Calculated properties

Rh4P4Se3S [R3, #146] was studied in PET-OMat-S (machine-learned potential), where its volume equals 16.3 Å³ per atom.
Mg6GeO8 [Fm-3m, #225] ((001) biaxial strain, ε = -1.6%) was studied in r2SCAN+rVV10, where its hole mass (harmonic mean over directions) equals 1.310 m_e.
Within r²SCAN, Be5Fe [F-43m, #216] (uniaxial [001] strain of +1.5%) is found to have a volume of 8.5 Å³ per atom.
TlCdCrF6 [P312, #149] was studied in HSE06, where its largest spin moment on one atom equals 2.867 μB.
Within PBEsol, Ta2Co2AlSb [I-42d, #122] is found to have a hole mass (harmonic mean over directions) of 0.589 m_e.
Within PBEsol, CoAgCu6 [Pmm2, #25] is found to have a volume of 11.9 Å³ per atom.
PbGeP2 [I-42d] was studied in r2SCAN-L, where its volume equals 23.9 Å³ per atom.
Within HSE06, BaCa4Te3Se2 [Cm] (-1.2% biaxial strain in the (010) plane) is found to have a lattice constant a of 14.74 Å, a lattice constant b of 4.506 Å, a lattice constant c of 10.89 Å, a density of 4.419 g/cm³, a mean distance to the nearest neighbour of 3.072 Å and a shortest distance from Se to its first shell of neighbours of 3.001 Å.
Within HSE06, In4GaN5 [I4/m, #87] (uniaxial [100] strain of +1.6%) is found to have a lattice constant c of 4.562 Å, a density of 8.294 g/cm³, a mean distance to the nearest neighbour of 2.218 Å, a shortest distance from N to its first shell of neighbours of 2.152 Å, a longest distance from N to its first shell of neighbours of 2.447 Å and a mean transverse strain of -0.463 %.
Within r²SCAN, CsAsH [C2/m] is found to have a bulk modulus of 11 GPa.
TiZr2Se3Te3 [P3m1, #156] was studied in r2SCAN+rVV10, where its volume equals 26.9 Å³ per atom.
Within r²SCAN, VWZn [P3m1, #156] ((11-20) biaxial strain, ε = +1%) is found to have a lattice constant a of 4.428 Å, a lattice constant c of 2.593 Å, a density of 11.42 g/cm³, a mean distance to the nearest neighbour of 2.593 Å, a shortest distance from Zn to its first shell of neighbours of 2.593 Å and a longest distance from Zn to its first shell of neighbours of 3.121 Å.
Ni3AgSn2Sb [Cm, #8] ((100) biaxial strain, ε = +1.5%) was studied in r²SCAN, where its lattice constant a equals 11.91 Å, its lattice constant b equals 4.186 Å, its lattice constant c equals 5.129 Å, its density equals 8.737 g/cm³, its mean distance to the nearest neighbour equals 2.546 Å and its shortest distance from Ni to its first shell of neighbours equals 2.503 Å.
PdSe2 [P6_3/mmc, #194] was studied in r2SCAN+D3(BJ), where its formation energy equals -0.03 eV per atom.
Within PBEsol, MnFe2SiGe [Pmma] is found to have a theoretical band gap of 0.00 eV.
Within SevenNet-l3i5 (machine-learned potential), PdS2 [Pnnm, #58] ((100) biaxial strain, ε = +3.6%) is found to have an energy relative to the unstrained cell of 18.02 meV/atom and a mean in-plane stress, positive in tension of 4.241 GPa.
MnH2 [I4/mmm, #139] was studied in PBEsol (remark: not the ground state), where its volume equals 5.7 Å³ per atom.
MoCo2IrSi5 [Cm, #8] was studied in PBEsol, where its theoretical band gap equals 0.00 eV.
monoclinic ZrO2 [P2_1/c, #14] (strained +1.5% in shear between [010] and [100]) was studied in r²SCAN, where its energy relative to the unstrained cell equals 1.112 meV/atom and its shear stress equals 1.959 GPa.
Zn8SeTe7 [Pmm2, #25] was studied in LDA, where its theoretical smallest direct gap equals 0.811 eV.
Within PBEsol, IrCo2Cu2Al [Imm2] (at 12 GPa) is found to have a longest distance from Al to its first shell of neighbours of 2.653 Å and a change in volume of -5.430 %.
Zn4S2SeTe [P3m1] (-1% uniaxial strain along [0001]) was studied in Stillinger-Weber (force field), where its volume equals 22.9 Å³ per atom.
Ti5Cu4Al [P4/mmm, #123] was studied in BLYP (remark: doubtful: it includes the strain energy of another functional's geometry), where its formation energy equals -0.12 eV per atom.
CaLa2GeO6 [R-3, #148] was studied in MACE-MPA-0 (machine-learned potential) (remark: without LO-TO splitting), where its highest zone-center phonon equals 610 cm⁻¹.
Within PBEsol, Hf6Zn7 [R-3m, #166] (remark: without LO-TO splitting) is found to have a highest zone-center phonon of 258 cm⁻¹.
Within PET-OMat-S (machine-learned potential), MoV2C [Cmcm] is found to have a lowest optical phonon at the zone centre (negative if imaginary) of 142.1 cm⁻¹.
Within PET-OMAD-S+D3(BJ) (machine-learned potential), C6H4BCl3N2Se [C2/m, #12] (at a pressure of 6 GPa) (remark: without LO-TO splitting) is found to have a highest zone-center phonon of 3216 cm⁻¹.
V2Al [I4/mcm, #140] was studied in PBEsol, where its bulk modulus equals 153 GPa.
CrAs2Se6 [R3, #146] ((0001) biaxial strain, ε = +2.4%) was studied in rev-vdW-DF2, where its density of states within about 0.2 eV of the Fermi level equals 0.460 states/eV per atom, its spin polarisation near the Fermi level equals 89.70 %, its largest spin moment on one atom equals 2.386 μB, its energy relative to the unstrained cell equals 4.243 meV/atom and its mean in-plane stress, positive in tension equals 1.155 GPa.
Co6HfZrTiSi6 [Fmm2, #42] was studied in r2SCAN+rVV10, where its density of states within about 0.4 eV of the Fermi level equals 0.503 states/eV per atom.
Within PBEsol, Pb2CdH6 [I4/mmm] is found to have a density of states within about 0.2 eV of the Fermi level of 0.116 states/eV per atom.
Within GFN1-xTB (tight binding), SnGe12C3 [Pm, #6] is found to have a lowest optical phonon at the zone centre (negative if imaginary) of -66.81 cm⁻¹.